| formula | symmetry | system | theory | remark | result |
|---|---|---|---|---|---|
| Ga4In5LaLu2 | #25 | neutral Vac_In (site 2 of 5), 24-atom cell | PBEsol | - | average DOS within approximately ±0.4 eV of the Fermi level 0.449 states/eV per atom |
| AuPd | #166 | under +0.8% of biaxial strain in the (0001) plane ({111} on the underlying cubic axes) | r2SCAN | - | average DOS within approximately ±0.4 eV of the Fermi level 0.589 states/eV per atom |
| dhcp aluminum | #194 | neutral Al_i, 36-atom cell | WC | - | average DOS within approximately ±0.4 eV of the Fermi level 0.382 states/eV per atom |
| Mo3W | #166 | neutral Vac_Mo, 32-atom cell | r2SCAN | - | average DOS within approximately ±0.4 eV of the Fermi level 0.529 states/eV per atom |
| AlNb2TaW4 | #123 | - | r²SCAN+rVV10 | - | average DOS within approximately ±0.4 eV of the Fermi level 0.792 states/eV per atom |
| CuAl7 | Pmmm | - | PBE+D4 | doubtful | average DOS within approximately ±0.4 eV of the Fermi level 0.364 states/eV per atom |
| NbSe3TeW | #156 | - | LDA | doubtful: the average over energy may be far from the value at the Fermi level itself, and can even change the other way | average DOS within approximately ±0.4 eV of the Fermi level 0.486 states/eV per atom |
| BiFe6Ga | #187 | - | r2SCAN | - | average DOS within approximately ±0.4 eV of the Fermi level 0.506 states/eV per atom; spin polarisation of the electronic states near the Fermi level -31.48 %; highest spin magnetic moment among all atomic sites 2.675 μB |
| O8Ta2TiV | #8 | - | r2SCAN | - | average DOS within approximately ±0.4 eV of the Fermi level 0.255 states/eV per atom; spin polarisation of the electronic states near the Fermi level 56.49 %; highest spin magnetic moment among all atomic sites 1.517 μB |
| La2Al2I | P63/mmc | - | r2SCAN | - | average DOS within approximately ±0.4 eV of the Fermi level 0.425 states/eV per atom |
| AsClTa | #187 | - | PBE+D3(BJ) | - | average DOS within approximately ±0.4 eV of the Fermi level 0.463 states/eV per atom |
| Cu4KS3 | #123 | neutral Vac_K, 32-atom cell | LAK | - | average DOS within approximately ±0.4 eV of the Fermi level 0.564 states/eV per atom |
| AgAlCu | #156 | neutral Vac_Cu, 27-atom cell | LAK | doubtful: the k-mesh, or the interpolation on it, may be too coarse | average DOS within approximately ±0.4 eV of the Fermi level 0.289 states/eV per atom |
| IrPt3Si4 | #6 | In_Si (site 4 of 4), 1 in 16 | PBE | - | average DOS within approximately ±0.4 eV of the Fermi level 0.234 states/eV per atom |
| CHfNW | #156 | - | PBEsol | - | average DOS within approximately ±0.4 eV of the Fermi level 0.367 states/eV per atom |
| MoSiC2 | R3m | - | PBEsol | - | average DOS within approximately ±0.4 eV of the Fermi level 0.485 states/eV per atom |
| BaPPt | #198 | - | PBE+rVV10L | - | average DOS within approximately ±0.4 eV of the Fermi level 0.391 states/eV per atom |
| BaSrPd4As4 | C2/m | Sb substituting for As (site 1 of 2), 1 in 12 | r2SCAN | - | average DOS within approximately ±0.4 eV of the Fermi level 0.432 states/eV per atom |
| η2-AlCu | - | - | optB88-vdW | - | average DOS within approximately ±0.4 eV of the Fermi level 0.209 states/eV per atom |
| AlGaSr | #187 | neutral Al_i, 24-atom cell | PBEsol+D3(BJ) | - | average DOS within approximately ±0.4 eV of the Fermi level 0.488 states/eV per atom |
| NiPtSi2 | #6 | neutral Vac_Si (next to 2 Ni, 4 Pt and 4 Si), 24-atom cell | r²SCAN+rVV10 | - | average DOS within approximately ±0.4 eV of the Fermi level 0.206 states/eV per atom |
| Nb2S3Se | #156 | - | GFN1-xTB (tight binding) | - | average DOS within approximately ±0.4 eV of the Fermi level 1.021 states/eV per atom |
| C2TiW | #166 | neutral W_Ti, 28-atom cell | PBE | - | average DOS within approximately ±0.4 eV of the Fermi level 0.357 states/eV per atom |
| BP | Fm-3m | - | PBE | - | average DOS within approximately ±0.4 eV of the Fermi level 0.343 states/eV per atom |